First-principles data

Pb$_{4}$Sn$_{3}$Se$_{7}$ [R$\bar{3}$m, no. 166], R$\bar{3}$m site ordering, fraction of unlike pairs = 29% | PBE (remark: doubtful: it includes the strain energy of another functional's geometry) | energy per atom referenced to the R$\bar{3}$m-ordered phase with 43% unlike pairs -0.541 meV atom⁻¹
Mg$_{4}$Zn$_{3}$O$_{7}$ [R$\bar{3}$m, no. 166], R$\bar{3}$m site ordering, fraction of unlike pairs = 14% | PBEsol | energy per atom referenced to the R$\bar{3}$m-ordered phase with 43% unlike pairs 2.723 meV atom⁻¹